DFT results

When Tb2Te4O11 [C2/c] (at 300 K) is calculated with DFT (r2SCAN), the median vg (heat carriers, lowest-κ direction) is 1.5 km s⁻¹ and the median lifetime of heat-carrying phonons along the direction of lowest thermal conductivity is 13 ps.